{"compound": "RbSrSbCl6", "space_group": "P312", "method": "DFT (PBEsol)", "formation energy from the elements [eV/atom]": -1.72}
{"compound": "GaAlN2", "space_group": "P4/nmm", "system": "at 10 GPa", "method": "SG4", "theoretical VBM–CBM gap [eV]": 2.32}
{"compound": "SiCO4", "space_group": "P1, #1", "method": "r2SCAN meta-GGA", "CBM effective mass [m_e]": 0.60}
{"compound": "Mg2PbSiSb4", "space_group": "I-4", "system": "+1.6% biaxial strain in the (001) plane, other dimensions held", "method": "optB88-vdW", "total energy per atom referenced to zero strain [meV atom⁻¹]": 4.320, "average of the two in-plane principal stresses (tension taken as positive) [GPa]": 1.240}
{"compound": "BaAu3Ag2", "space_group": "P6/mmm, #191", "method": "r2SCAN meta-GGA", "remark": "doubtful; without LO-TO splitting", "ω_max(Γ) [1/cm]": 171}
{"compound": "ordered Sc0.5Al0.5N", "space_group": "Pmm2, #25", "method": "r2SCAN meta-GGA", "formation energy from the elements [eV/atom]": -1.70}
{"compound": "RbNbS2", "space_group": "P-6m2, #187", "method": "DFT (PBEsol)", "bulk modulus B_0 [GPa]": 76}
{"compound": "VCuPd2", "space_group": "I-4m2, #119", "method": "HSE12s", "theoretical VBM–CBM gap [eV]": 0.00}
{"compound": "InGeO3", "space_group": "P-31m, #162", "method": "DFT (PBEsol)", "static k value": 9.6}
{"compound": "Ag2SiS3", "space_group": "Cc", "system": "at 8 GPa", "method": "r2SCAN meta-GGA", "remark": "without LO-TO splitting", "ω_max(Γ) [1/cm]": 618}
{"compound": "alpha-oxygen", "space_group": "C2/m, #12", "system": "at 4.5 gigapascals", "method": "rev-vdW-DF2", "volume [Å³/atom]": 12.8}
{"compound": "Ta2W2Ru", "space_group": "Fmmm, #69", "method": "DFT (PBEsol)", "N(E) within ~0.4 eV of E_F [states/eV per atom]": 0.702}
{"compound": "LiBeP", "space_group": "R-3m, #166", "method": "r2SCAN meta-GGA", "a-axis lattice constant [Å]": 3.749, "lattice parameter c [Å]": 19.68, "D_calc [g/cm^3]": 1.952, "average nearest-neighbor distance [Å]": 2.293, "observed": "LiBeP (anti-PbFCl type, P4/nmm): density = 1.98 g/cm³"}
{"compound": "MgZn2SeTe2", "space_group": "P3m1, #156", "system": "+2.4% [0001] uniaxial strain", "method": "r2SCAN meta-GGA", "a-axis lattice constant [Å]": 4.263, "lattice parameter c [Å]": 10.82, "D_calc [g/cm^3]": 4.771, "average nearest-neighbor distance [Å]": 2.615, "shortest Te–X distance (X in the first shell) [Å]": 2.638, "distance from tellurium to the furthest atom in its first coordination sphere [Å]": 2.729}
{"compound": "Ir4Ga4AlB", "space_group": "C2/m, #12", "method": "DFT (PBEsol)", "remark": "without LO-TO splitting", "ω_max(Γ) [1/cm]": 719}
{"compound": "Mg5S2Se2Te", "space_group": "R3m, #160", "method": "vdW-DF-C09", "directionally averaged hole effective mass (harmonic mean) [m_e]": 0.484}